formula	symmetry	case	method	result
Fe3Ni3Se8	C2/m	-4.5% biaxial strain parallel to (001)	LDA	average DOS within approximately ±0.4 eV of the Fermi level 0.779 states/eV per atom; spin polarization ratio near the Fermi energy -5.01 %; largest atomic spin magnetic moment 0.443 μB; direction-averaged in-plane stress σip (positive for tension) -11.42 GPa
MoO2	P-3m1	-	LDA	average DOS within approximately ±0.2 eV of the Fermi level 0.553 states/eV per atom; mean Fermi velocity ⟨vF⟩ 3.106 10⁵ m/s